Computed values

* TiCo (space group Pm-3m, No. 221): DFT (PBEsol) mass density 6.98 g/cc, energy relative to competing phases -27 meV per atom, DOS at the Fermi level 1.06 per eV per atom
* Zr4Ir2N (space group Fd-3m, No. 227): r2SCAN meta-GGA atomic volume 17.1 Å³ per atom
* Cd2Zn2TeSe3 (space group C2, No. 5): DD-RSH-CAM with spin-orbit coupling theoretical band gap Eg 2.10 eV
* Ba2Pd10H (space group Cmm2): r2SCAN meta-GGA ΔHf -0.36 eV/atom
* Ca2Ni3O8 (space group C2/m, No. 12): r2SCAN+U theoretical energy gap Eg of the lithium-filled host 0.84 eV
* HfTaRe (space group Imma), (011) surface: r2SCAN meta-GGA specific surface energy 3.08 J/m²
* Pb2SeBr2 (space group P-3m1, No. 164): r2SCAN+rVV10 magnetic moment 0.00 μ_B/atom
* Na2PdF5 (space group C2/m), start: r²SCAN: DFT (r2SCAN) r2SCAN mean-field band gap underlying one-shot GW 1.20 eV
* AgCu2PS4 (space group Pmn21, No. 31): the study of doping limits (r2SCAN, against HSE06's band edges) n-type doping limit below the CBM 1.47 eV, higher of the two doping limits, each measured into the gap from its band edge 1.47 eV
* Mo5B3 (space group I4/mcm): r2SCAN meta-GGA magnetic moment 0.00 μ_B/atom
* GaGeO3 (space group P-31m, No. 162): r2SCAN meta-GGA theoretical direct band gap 3.03 eV
* BaP3 (space group C2/m, No. 12): r2SCAN meta-GGA ΔHf -0.82 eV/atom